Calculated properties

LDA on r2SCAN+rVV10 geometries gives a free-standing (101) film of 6 cation layers cut from anatase (I41/amd) TiO2 (2×1 cell, bare, doped with 2 Lu for Ti and 1 O vacancy per 39 Å² cell, dopants in the outermost cation layer) (remark: the same calculation in r2SCAN+rVV10 missed its lab check) a segregation energy from the film's middle (negative if favorable) of -0.177 eV per Lu.